Simulation summary

Formula, Space group, Functional, Remark, CBM effective mass [m_e]
orthorhombic PtSiS, Pca2_1, HLE17, -, 0.22
cubic BaSrSn, F-43m, TASK, -, 0.83
tetragonal Fr2LuAgI2Br4, I4/mmm, OFR2, -, 0.26
rhombohedral MgCd3SSe3, R3m, GGA-PBEsol, -, 0.10
Cs4TlCl5, I4, r²SCAN+SOC, doubtful, 1.43
rhombohedral LiSc2NbO6, R3, r²SCAN, doubtful, 2.48
monoclinic RbKSb2S4, C2, r²SCAN, -, 0.54
Hg3In3As2PSe3, Cm, HSE, -, 0.03
Ag4ZrTe3S, Cm, GGA-PBEsol, -, 0.41
monoclinic Cd2Si2PSb2As, C2, r²SCAN, -, 0.09
cubic SrTiIrGa, F-43m, GGA-PBEsol, doubtful: two programs disagree under PBEsol, 0.92
AgAlGeSeS3, P1, r²SCAN+D3(BJ), -, 0.29
orthorhombic MgZn3Te3Se, Amm2, r²SCAN, -, 0.13
rhombohedral ordered Hg0.4Mg0.6S, R3m, r²SCAN+D4, -, 0.18
rhombohedral K3Ag3Sb2, R-3m, PBEsol+D3, doubtful, 0.27
Al2Se2Te, I41md, vdW-DF-cx, doubtful, 0.41
Sc2Se3, C2/m, GGA-PBEsol, doubtful, 0.58
rhombohedral NaGaIn2F6, R-3m, LDA, -, 0.43
tetragonal NaIn3P2Se2, P-4m2, OFR2, -, 0.12
orthorhombic BeHg2Cd2S5, Imm2, r²SCAN, -, 0.14
Al3InSb2Bi2, Fmm2, mBJ, -, 0.04
Mg6S5, C2/m, optB88-vdW, doubtful, 0.36
tetragonal HfGeN2O, I4mm, r²SCAN, -, 0.20
RbLiH2Cl4, I422, mTASK, -, 1.70
monoclinic Ca4PBiBrCl, P2/m, WC, -, 0.28
monoclinic AgCdAlS3, Cm, TASK, -, 0.27
monoclinic Sr2ThAg2S5, C2/m, HISS+SOC, -, 0.54
K3Sc2AlSb3H3, R3, HISS+SOC, -, 0.94
tetragonal LiSr2NSe, P4/mmm, TPSS, doubtful: the gap is so narrow that the bands may be inverted, 0.18
AlAsO4, Cmcm, r²SCAN, -, 0.41
CsKCdO2, C2/m, N12, -, 0.40
orthorhombic Sn2PbSiO8, Cmmm, GGA-PBEsol, doubtful: the gap is so narrow that the bands may be inverted, 0.16